Computed values

With r2SCAN+rVV10, we obtain for rhombohedral Al1 S1 Sb1 Zn1 (space group R3m) a modulus of elasticity in shear of 31 GPa and a modulus of elasticity in tension of 80 GPa.
With r2SCAN+rVV10, we obtain for monoclinic Hf1 Rb1 Se3 Tl1 (space group P2₁/m) a modulus of elasticity in shear of 16 GPa and a modulus of elasticity in tension of 39 GPa.
Calculations on monoclinic B16 Mo1 Pt15 (space group Cm) with r²SCAN yield a modulus of elasticity in shear of 67 GPa and a modulus of elasticity in tension of 181 GPa.
With r²SCAN, we obtain for Sr3Rh2Sn2 (space group Pbcm) a modulus of elasticity in shear of 28 GPa and a modulus of elasticity in tension of 71 GPa.
Calculations on Sc2FeRh5B2 (space group P4/mbm) with r²SCAN yield a modulus of elasticity in shear of 103 GPa and a modulus of elasticity in tension of 266 GPa.
With PBEsol, we obtain for orthorhombic Hf1 Rh1 Si1 (space group Pnma) a modulus of elasticity in shear of 107 GPa and a modulus of elasticity in tension of 274 GPa.
With r²SCAN, we obtain for triclinic Ga8 O28 Si7 Sn1 (space group P1) a modulus of elasticity in shear of 57 GPa and a modulus of elasticity in tension of 146 GPa.
Calculations on Zr4TiN5 (space group I4/m) with r²SCAN yield a modulus of elasticity in shear of 159 GPa and a modulus of elasticity in tension of 396 GPa.
Calculations on orthorhombic Au1 Li1 S1 (space group Fddd) with r2SCAN+rVV10 yield a modulus of elasticity in shear of 13 GPa and a modulus of elasticity in tension of 35 GPa.
Calculations on NaGaTiO4 (space group Pmmn) with r2SCAN+U yield a modulus of elasticity in shear of 37 GPa and a modulus of elasticity in tension of 97 GPa.
Calculations on monoclinic Ag1 Cr5 S8 (space group P2₁/m) with r²SCAN yield a modulus of elasticity in shear of 25 GPa and a modulus of elasticity in tension of 67 GPa.
With r2SCAN+rVV10, we obtain for Rb2RuONI5 (space group Pnma) a modulus of elasticity in shear of 7 GPa and a modulus of elasticity in tension of 18 GPa.